First-principles data

OH-terminated a-SiO2 with 1.4 HCl/nm² adsorbed (rearranged structure), reaction HCl(g) → HCl(surface, split or whole), 1.45 nm² surface cell by HSE06//r²SCAN+rVV10 (remark: not checked against measurements; a rebuilt layer, which a real surface needn't reach; one patch of a glass that a learned potential made) => average reaction energy from zero to this coverage -0.49 eV, mean energy of reaction for raising the coverage from 0.7 per nm² to this value -0.63 eV
amorphous indium gallium zinc oxide with an atomic ratio of In:Ga:Zn = 1:4:1, O atom (bonded to 2 In and 2 Ga; 2.56 Å from the defect) at an O vacancy holding one H (charge +1; as H on metal; the missing O was bonded to 1 In and 2 Ga; nearest metals Ga at 1.9 Å, In at 2.5 Å, Ga at 2.9 Å, Ga at 2.9 Å and Ga at 3.3 Å) by DFT-r2SCAN (remark: not checked against measurements; a learned potential made the glass; without the cell's charged background, about 0.2 eV higher per unit of positive charge; with the core hole its sign may differ) => initial-state O 1s binding energy relative to the average for oxygen in the defect-free film -0.10 eV, initial-state O 1s core-level binding energy shift relative to the same atom in the defect-free structure 0.15 eV
single Ru adatom on the W_0.75Pt_0.25 top layer of W(110) by r²SCAN+rVV10 (remark: the added element's arrangement is assumed) => nearest-neighbour distance to W at the preferred adsorption site 2.38 Å, vertical distance above the outermost atom of the clean surface, at the minimum-energy site 1.79 Å, net Bader charge at the lowest-energy adsorption site -0.53 e, absolute value of the Hirshfeld-projected spin moment on the adatom, most stable site 0.00 μ_B
(111) surface of silicon with one H atop every top-layer Si atom, etch step (*Si)SiH(OH)2 → *SiH + Si(OH)2(g) (Si(OH)2 leaving), 1.15 nm² surface cell by RPBE//r²SCAN+rVV10 (remark: r2SCAN+rVV10 missed its lab check on barriers) => kinetic barrier 2.02 eV, reverse barrier from the adsorbed products 0.87 eV
bare Cu(111), reaction Mo(NMe2)4 → Mo(NMe2)3* + NMe2* (Mo(NMe2)4 = tetrakis(dimethylamido)molybdenum), 0.88 nm² cell, gas at 10 Pa by transition-state theory on optB88-vdW//r²SCAN+rVV10 (remark: r2SCAN+rVV10 missed its lab check on sticking probabilities; crowded by its periodic images; the saddle may be that of another motion) => log10[k(250 °C)/s⁻¹] for the adsorbed precursor state reacting 8.6
cubic In2O3, Mn atom occupying an In lattice site (Mn_{In}), charge +1, spin 3/2, on the In site with 6 O at a mean 2.18 Å, about S6 symmetry, nucleus: Mn with 6 O at 1.96 Å, part of the defect and with the most spin by DD-PBE0 on HSE06 geometries (remark: not checked against measurements) => ⁵⁵Mn NQCC (eQV_zz/h) 10.7 MHz
the reaction Ni(CH2CHCH)* → Ni* + CH2CHCH* on Ni/Si-terminated NiSi(111) by rev-vdW-DF2 (remark: the saddle has no imaginary mode on a rigid slab) => length of the breaking Ni-C bond in the transition state 2.69 Å, net adsorbate charge at the transition state from Bader analysis -1.64 e, ZPE(TS) − ZPE(reactant state) -0.01 eV
cyclo[CH2CH2CH2CHCH](ads) on Ti5Si3(0001), Si/Ti-terminated by detailed balance with unit sticking on optB88-vdW//rev-vdW-DF2 (remark: the same calculation in rev-vdW-DF2 missed its lab check on binding energies; the program warned about an electronic state) => log10 k_des(200 °C) in s⁻¹ -2.5, log10 k_des(300 °C) in s⁻¹ 1.0, log10 k_des(400 °C) in s⁻¹ 3.5
cubic GaP, interstitial Mg (Mg_{i}), net charge +2 e by DFT-r2SCAN => Mg–P interatomic distance (4 closest P neighbours) 2.44 Å, stretching force constant between magnesium and each of its 4 nearest phosphorus atoms 5.2 eV/Å², Mg–Ga interatomic distance (6 closest Ga neighbours) 2.87 Å, stretching force constant between magnesium and each of its 6 nearest gallium atoms 2.1 eV/Å²
Rh (Fm-3m), freestanding 1.14 nm (100) film, 6-atomic-layer slab, ordered N adsorption on the top side at a coverage of 6.9 × 10¹⁴ atoms/cm² by DFT-r2SCAN (remark: this method missed its lab check on elements' work functions) => electron work function W, mean of the top and bottom sides 5.24 eV
the aqueous oxidation of the Ge-Si bond of GeH2(OH)-SiH3 (a cluster model of SiGe) by H2O2, 3 further explicit waters, etchant at 1 mol/L, multistep oxidation by LC-ωPBE-D3(BJ)/SMD//B3LYP-D4 (remark: this method missed its lab check; ωB97M-V's barriers for Ge and SiGe are far above those from measured etch rates) => activation free energy at 25 °C (largest rise from the reactants or any earlier minimum) 125.0 kJ mol⁻¹, common logarithm of the transition-state theory (TST) rate per bond per second in 1 molar etchant at 25 °C -9.1
ZrOs2 (P6_3/mmc), r2SCAN lattice parameters and atomic positions by LAK => ⟨v_F⟩ 2.95 ×10⁵ m/s